Computed values

Task: estimate the r2SCAN result for Y<sub>2</sub>Ge<sub>3</sub> [Fmmm].
Answer: E<sub>form</sub> -0.83 eV atom⁻¹

Task: estimate the r2SCAN result for ordered Mg<sub>0.25</sub>Cd<sub>0.25</sub>Zn<sub>0.5</sub>S [I-4].
Answer: K<sub>0</sub> 69 GPa

Q: What does r2SCAN+rVV10 give for HgCu<sub>2</sub>Cs<sub>2</sub>SeS<sub>2</sub> [Pmma]?
A: The calculated density is 4.37 g/cm3 and the cohesive energy is 3.06 eV atom⁻¹.

Q: What does HSE06 give for HfBeCu<sub>2</sub>Te<sub>4</sub> [I-4] (without spin polarization)?
A: The volume per atom is 27.3 Å^3/atom.